First-principles data

When the etch step (*Ge)2(*GeH)GeH + NH3(g) → (*Ge)(*GeH)GeH(NH2) + *GeH (NH3 breaking the Ge-Ge back bond) on H-Ge(100) surface (2×1, 1 H on each dimer atom) (simulation cell of 1.28 nm²) is calculated with r²SCAN+rVV10, the Ge-N distance at the transition state (a bond that the reaction forms) is 1.91 Å, the Ge-H distance at the transition state (a bond that the reaction forms) is 1.70 Å, the N-H distance at the transition state (a bond that the reaction breaks) is 1.45 Å, the Ge-Ge distance at the transition state (a bond that the reaction breaks) is 3.61 Å and the lower bound on the transition state's imaginary frequency is 789 cm-1.